Relaxed structures from a DFT study of Ti on Si's site next to a vacancy of C in SiC (P63mc)

They can include metastable forms and reference structures, such as a clean host or a free molecule. Learned potentials proposed many of the starting structures, and made any amorphous part.

A periodic cell (C199Si199Ti), relaxed in r2SCAN:
399
Lattice="15.3893 0 0 -7.6947 13.3275 0 0 0 20.1545" pbc="T T T"
Si -0.002 0.001 0.001
Si 3.078 0 -0.001
Si 12.31 0.001 0.001
Si -1.54 2.667 0.001
Si 1.538 2.666 0
Si 4.617 2.666 0
Si 7.695 2.666 -0.001
Si 10.772 2.666 -0.001
Si 3.078 5.331 0
Si 6.155 5.331 0.001
Si 9.234 5.331 -0.001
Si 4.617 7.997 0
Si 7.694 7.996 0
Si -6.156 10.662 -0.001
Si 6.155 10.663 0
C 0.001 0 1.889
C 6.158 -0.001 1.887
C 9.236 -0.001 1.887
C 12.313 -0.001 1.89
C -1.538 2.665 1.89
C 1.54 2.664 1.89
C 4.619 2.665 1.889
C 7.697 2.665 1.889
C 10.774 2.665 1.889
C -3.076 5.329 1.887
C 0.003 5.328 1.887
C 3.08 5.329 1.89
C 6.157 5.33 1.891
C 9.235 5.33 1.889
C -4.614 7.995 1.887
C -1.535 7.992 1.881
C 1.543 7.994 1.886
C 4.62 7.995 1.89
C 7.696 7.995 1.889
C -6.153 10.661 1.888
C -3.073 10.659 1.884
C 0.006 10.661 1.881
C 3.082 10.661 1.887
C 6.158 10.662 1.89
C -4.614 13.326 1.888
Si 0.002 1.776 2.52
Si 3.08 1.776 2.518
Si 6.158 1.776 2.517
Si 9.235 1.776 2.519
Si 12.313 1.776 2.52
Si -1.537 4.441 2.519
Si 1.542 4.44 2.52
Si 4.619 4.44 2.522
Si 7.697 4.441 2.52
Si 10.775 4.442 2.519
Si -3.074 7.106 2.515
Si 0.005 7.104 2.514
Si 3.082 7.106 2.519
Si 6.159 7.107 2.522
Si 9.235 7.107 2.517
Si -4.612 9.772 2.514
Si -1.53 9.768 2.506
Si 1.545 9.771 2.514
Si 4.621 9.772 2.52
Si 7.697 9.772 2.518
Si -6.154 12.438 2.516
Si -3.074 12.436 2.514
Si 0.003 12.437 2.515
Si 3.08 12.438 2.519
Si 6.157 12.438 2.52
C 0.003 1.775 4.416
C 3.082 1.773 4.413
C 6.159 1.776 4.412
C 9.236 1.775 4.415
C 12.314 1.776 4.416
C -1.535 4.44 4.415
C 1.545 4.437 4.416
C 4.622 4.437 4.419
C 7.698 4.44 4.415
C 10.776 4.441 4.415
C -3.072 7.105 4.41
C 0.011 7.1 4.409
C 3.086 7.103 4.415
C 6.163 7.106 4.419
C 9.236 7.106 4.412
C -4.608 9.771 4.41
C -1.52 9.763 4.394
C 1.551 9.768 4.409
C 4.625 9.771 4.416
C 7.7 9.772 4.413
C -6.154 12.438 4.41
C -3.072 12.433 4.41
C 0.005 12.435 4.41
C 3.082 12.437 4.415
C 6.159 12.438 4.416
Si 6.16 -0.001 5.028
Si -1.536 2.664 5.038
Si 1.544 2.659 5.039
Si 4.62 2.658 5.041
Si 7.698 2.664 5.037
Si 10.775 2.664 5.038
Si -3.074 5.33 5.037
Si 0.006 5.325 5.037
Si 3.083 5.326 5.04
Si 6.161 5.328 5.041
Si 9.237 5.33 5.037
Si -4.614 7.993 5.028
Si -1.527 7.989 5.025
Si 1.548 7.992 5.035
Si 4.624 7.994 5.04
Si 7.703 7.997 5.041
Si -3.056 10.649 5.014
Si -6.148 10.663 5.03
Si 0.013 10.655 5.025
Si 3.086 10.659 5.037
Si 6.164 10.661 5.039
Si -7.692 13.326 5.037
Si -4.614 13.32 5.03
Si 1.542 13.325 5.037
Si 4.62 13.326 5.038
C 6.159 0.002 6.914
C 12.314 -0.001 6.928
C -1.537 2.664 6.928
C 1.544 2.654 6.931
C 4.619 2.652 6.936
C 7.697 2.664 6.927
C 10.774 2.665 6.928
C -3.075 5.33 6.927
C 0.009 5.322 6.926
C 3.085 5.323 6.93
C 6.162 5.328 6.933
C 9.236 5.33 6.927
C -1.518 7.981 6.912
C 1.55 7.99 6.924
C 4.627 7.994 6.93
C 7.708 8.001 6.936
C 10.773 7.993 6.914
C -3.024 10.631 6.893
C -6.148 10.664 6.916
C 0.024 10.652 6.912
C 3.09 10.659 6.926
C 6.168 10.663 6.931
C -7.692 13.326 6.928
C -4.615 13.32 6.916
C 1.541 13.325 6.927
Si -3.061 8.848 7.529
Si -4.569 11.523 7.527
Si -1.498 11.555 7.529
Si 1.545 0.874 7.557
Si 4.61 0.865 7.557
Si 7.696 0.888 7.557
Si 10.773 0.888 7.558
Si 13.851 0.888 7.558
Si 0.005 3.546 7.559
Si 3.081 3.545 7.56
Si 6.157 3.547 7.559
Si 9.234 3.554 7.559
Si 12.312 3.554 7.558
Si -1.529 6.21 7.556
Si 1.546 6.213 7.557
Si 4.622 6.216 7.559
Si 7.702 6.223 7.559
Si 10.774 6.219 7.557
Si 0.012 8.878 7.55
Si 3.087 8.882 7.557
Si 6.166 8.887 7.56
Si 9.251 8.902 7.557
Si 1.552 11.547 7.556
Si 4.626 11.55 7.559
Si 7.71 11.552 7.557
C -3.078 8.802 9.404
C 0.008 8.881 9.444
C -1.467 11.592 9.404
C 4.58 0.812 9.462
C 1.526 0.868 9.458
C 7.692 0.898 9.454
C 10.768 0.89 9.454
C 13.839 0.895 9.456
C 0.002 3.544 9.455
C 3.075 3.542 9.457
C 6.144 3.538 9.457
C 9.229 3.557 9.455
C 12.308 3.558 9.454
C -1.53 6.211 9.451
C 1.544 6.214 9.453
C 4.618 6.219 9.455
C 7.703 6.237 9.457
C 10.763 6.217 9.454
C 3.085 8.884 9.453
C 6.165 8.894 9.457
C 9.282 8.956 9.462
C 1.551 11.547 9.451
C 4.626 11.554 9.455
C 7.706 11.572 9.458
Ti -3.302 10.791 9.738
Si 12.304 0.003 10.079
Si 15.367 0.013 10.088
Si 4.595 2.641 10.09
Si 1.538 2.659 10.086
Si 7.694 2.666 10.081
Si 10.769 2.668 10.078
Si 13.844 2.67 10.079
Si -3.078 5.336 10.075
Si 0.003 5.327 10.077
Si 3.079 5.327 10.079
Si 6.153 5.333 10.081
Si 9.233 5.332 10.081
Si -4.605 7.994 10.084
Si -1.535 8 10.068
Si 1.543 7.994 10.073
Si 4.621 7.998 10.079
Si 7.705 8.027 10.09
Si -0.001 10.657 10.068
Si 3.083 10.662 10.077
Si 6.161 10.666 10.086
Si -1.531 13.319 10.085
Si 1.535 13.325 10.075
Si -6.156 10.748 10.164
Si -4.691 13.285 10.164
C -3.125 10.689 11.933
C 3.05 0.022 12.023
C 6.144 0.002 11.969
C 9.225 0.002 11.965
C 12.303 0.004 11.968
C 15.376 0.008 11.978
C 1.531 2.671 11.973
C 4.608 2.662 11.973
C 7.688 2.668 11.969
C 10.766 2.669 11.967
C 13.843 2.671 11.968
C -0.005 5.337 11.966
C 3.074 5.332 11.967
C 6.153 5.333 11.968
C 9.228 5.335 11.969
C 12.306 5.337 11.965
C -1.55 8.006 11.954
C 1.534 7.999 11.962
C 4.614 7.999 11.967
C 7.693 8.006 11.973
C 10.765 8.006 11.969
C -0.014 10.667 11.954
C 3.07 10.664 11.966
C 6.147 10.667 11.973
C 9.201 10.675 12.023
Si -1.585 9.8 12.549
Si -0.011 1.785 12.605
Si 3.066 1.793 12.622
Si 6.15 1.775 12.601
Si 9.228 1.779 12.597
Si 12.304 1.781 12.599
Si -1.546 4.45 12.597
Si 1.531 4.45 12.6
Si 4.613 4.444 12.599
Si 7.692 4.444 12.6
Si 10.768 4.447 12.597
Si -3.084 7.117 12.593
Si -0.011 7.119 12.59
Si 3.072 7.111 12.596
Si 6.152 7.111 12.599
Si 9.233 7.114 12.601
Si -4.617 9.796 12.593
Si 1.524 9.778 12.59
Si 4.607 9.777 12.6
Si 7.675 9.776 12.622
Si -3.097 12.428 12.593
Si -0.011 12.44 12.593
Si 3.068 12.441 12.597
Si 6.144 12.444 12.605
Si -6.177 12.452 12.641
C -0.006 1.782 14.5
C 3.071 1.789 14.51
C 6.15 1.781 14.496
C 9.229 1.779 14.493
C 12.306 1.78 14.494
C -1.545 4.447 14.492
C 1.533 4.448 14.494
C 4.613 4.446 14.494
C 7.691 4.445 14.494
C 10.768 4.446 14.493
C -3.084 7.113 14.489
C -0.007 7.114 14.487
C 3.073 7.111 14.491
C 6.151 7.11 14.494
C 9.227 7.111 14.496
C -4.629 9.777 14.497
C -1.552 9.781 14.471
C 1.53 9.777 14.487
C 4.609 9.776 14.494
C 7.68 9.774 14.51
C -6.168 12.446 14.521
C -3.086 12.448 14.497
C -0.007 12.442 14.489
C 3.071 12.442 14.492
C 6.148 12.442 14.5
Si 3.074 0.007 15.125
Si 6.148 0.002 15.115
Si 9.226 0.002 15.114
Si 12.303 0.003 15.118
Si 15.379 0.006 15.129
Si 1.532 2.673 15.124
Si 4.614 2.671 15.123
Si 7.69 2.668 15.117
Si 10.767 2.669 15.116
Si 13.844 2.671 15.118
Si -0.007 5.338 15.114
Si 3.073 5.335 15.116
Si 6.152 5.333 15.117
Si 9.23 5.334 15.117
Si 12.306 5.337 15.114
Si -1.547 8.008 15.104
Si 1.532 8.001 15.111
Si 4.611 7.999 15.116
Si 7.689 7.997 15.123
Si 10.767 8.002 15.115
Si -3.086 10.667 15.108
Si -0.014 10.663 15.104
Si 3.069 10.664 15.114
Si 6.145 10.665 15.124
Si 9.226 10.662 15.125
C 3.074 0.004 17.012
C 6.153 0.003 17.006
C 9.229 0.002 17.003
C 12.306 0.003 17.007
C 15.382 0.004 17.014
C 1.534 2.669 17.011
C 4.615 2.669 17.01
C 7.692 2.667 17.006
C 10.769 2.668 17.005
C 13.846 2.669 17.007
C -0.004 5.334 17.003
C 3.075 5.333 17.005
C 6.153 5.333 17.006
C 9.23 5.333 17.006
C 12.308 5.334 17.003
C -1.543 8.001 16.998
C 1.536 7.999 17.001
C 4.614 7.998 17.005
C 7.691 7.997 17.01
C 10.769 7.998 17.006
C -3.082 10.664 17.002
C -0.006 10.664 16.998
C 3.073 10.664 17.003
C 6.15 10.665 17.011
C 9.228 10.663 17.012
Si 1.535 0.891 17.64
Si 4.615 0.89 17.638
Si 7.691 0.89 17.635
Si 10.768 0.89 17.635
Si 13.844 0.892 17.64
Si -0.005 3.558 17.637
Si 3.075 3.557 17.638
Si 6.154 3.556 17.638
Si 9.231 3.556 17.636
Si 12.308 3.557 17.635
Si -1.542 6.224 17.631
Si 1.536 6.222 17.633
Si 4.614 6.221 17.636
Si 7.692 6.22 17.638
Si 10.77 6.222 17.635
Si -3.081 8.888 17.631
Si -0.004 8.887 17.629
Si 3.074 8.887 17.633
Si 6.152 8.886 17.638
Si 9.231 8.886 17.638
Si -4.619 11.552 17.636
Si -1.543 11.552 17.631
Si 1.534 11.552 17.631
Si 4.611 11.553 17.637
Si 7.69 11.553 17.64
C 1.538 0.889 19.534
C 4.617 0.889 19.533
C 7.694 0.889 19.531
C 10.771 0.889 19.531
C 13.848 0.89 19.534
C -0.002 3.555 19.532
C 3.077 3.555 19.533
C 6.156 3.555 19.533
C 9.233 3.554 19.531
C 12.31 3.555 19.531
C -1.539 6.219 19.527
C 1.539 6.219 19.53
C 4.616 6.22 19.532
C 7.694 6.219 19.533
C 10.772 6.219 19.531
C -3.078 8.885 19.528
C 0 8.885 19.526
C 3.078 8.885 19.53
C 6.155 8.885 19.533
C 9.233 8.885 19.533
C -4.617 11.551 19.532
C -1.539 11.551 19.528
C 1.539 11.551 19.527
C 4.615 11.552 19.532
C 7.693 11.551 19.534
Si -1.538 7.995 20.148
Si -3.077 10.662 20.15
Si 0.001 10.662 20.148
Si 6.156 0 20.152
Si 9.233 0 20.152
Si -3.078 5.331 20.152
Si -0.001 5.331 20.152
Si -4.616 7.996 20.152
Si 1.539 7.996 20.151
Si 3.078 10.663 20.152
